DFT results

At the r2SCAN+U level, Fr2NpF6 (P-3m1) shows a formation energy of -3.56 eV/atom. According to r²SCAN, ZnAg2La (Fm-3m) has a mean Bader charge (La) of 1.46 e, a mean Bader charge (Ag) of -0.67 e and a mean Bader charge (Zn) of -0.11 e. According to r2SCAN+rVV10, MnHgSe2 (P3m1) has an electron mass (in the ab plane) of 0.45 m_e and an electron mass (along c) of 6.3 m_e. According to r2SCAN+U, SnMo5O8 (P21/c) has a net magnetic moment of 0.00 μB/atom. According to r²SCAN, Ga4Ag4Ca3 (Immm) has a volume of 21.4 Å³/atom. At the r2SCAN+SOC level, C22H22N2O6 (P-1) shows a r2SCAN gap with the coupling of 3.98 eV. According to r²SCAN, InRhLu (Pnma) has a mean interband ε2 from 800 to 2500 nm of 37. At the HSE06 level, V3WSe8 (Cm) shows a calculated least direct gap of 0.81 eV. At the r2SCAN+rVV10 level, AuSe4S2Cl2 (P-1) shows a sizes of spin moments (with spin-orbit coupling, Au) of 0.32 μB. At the r²SCAN level, Pd3Sn2 (Ibam) shows a volume of 18.8 Å³/atom. According to r²SCAN, PdCoTiZr (P4mm) has a permittivity at 633 nm (ε1) of -1.6 and a permittivity at 633 nm (ε2) of 18. At the r2SCAN+rVV10 level, TiBa2Se5 (P21/c) shows a shear modulus of 21.0 GPa, a Young's modulus of 53.5 GPa, a Poisson ratio of 0.27, a density of 5.19 g/cm³, a hydrostatic bulk modulus of 38.8 GPa and a universal anisotropy index of 0.57.